First-principles data

Crystal	Space group	Functional	Incompressibility [GPa]
LiPtPd2	No. 65	DFT-PBEsol	167